the NbCuSe₂ (112̄0) surface [P6₃mc] (5.3 Å thick film) was studied in BEEF-vdW, where its work function equals 4.9 eV.

Within HSE, a neutral Oᵢ center in AuAg₁₂Sn₆ [R3̄] (supercell size: 38 atoms) is found to have a density of states within about 0.4 eV of the Fermi level of 0.275 states/eV per atom.

Within GGA-PBEsol, ThHg₃ [P6₃/mmc] is found to have a density of states within about 0.4 eV of the Fermi level of 0.601 states/eV per atom.

the PtAg₃ (112̄0) surface [R3̄m] (4.2 Å thick film) was studied in r²SCAN, where its mean distance to the nearest neighbour equals 2.764 Å, its distance between the film's outermost nuclei equals 2.838 Å and its shortest distance between two atoms equals 2.535 Å.

Within GGA-PBEsol, the Sc₂Zr₃Ni₂ (001) surface [C2/m] (15.0 Å thick film) is found to have a density of states within about 0.2 eV of the Fermi level of 1.027 states/eV per atom.

the V₃Ru (001) surface [Cmcm] (4.2 Å thick film) was studied in r2SCAN+SOC, where its work function equals 4.6 eV.

Within SevenNet-l3i5 (machine-learned potential), Sn substituting for Sc in Mg2ScBiO6 [R3] (1 in 7) is found to have a substitution energy of 4.1 eV.

Within GGA-PBEsol, Al substituting for V in Sr3V2O8 [R-3m] (1 in 8) (remark: doubtful: two programs disagree under PBEsol) is found to have a substitution energy of 5.0 eV.

Within WC, a Na_Ca center (12-fold site) in Ca₃Pd₉B₂Sn [P3̄m1] (1 out of 6) is found to have a density of states within about 0.4 eV of the Fermi level of 0.337 states/eV per atom.

KSbO₃ [Fd3̄m] was studied in r²SCAN, where its lattice constant a equals 10.49 Å.

A Ni_Si center (4-fold site) in ScPt₂Si₂ [P4/nmm] (1 out of 16) was studied in GGA-PBEsol (remark: doubtful), where its substitution energy equals 0.8 eV.

Within WC, the (100) surface of Mg4CuIn [C2/c] (7.6 Å film) is found to have a density of states within about 0.2 eV of the Fermi level of 0.516 states/eV per atom.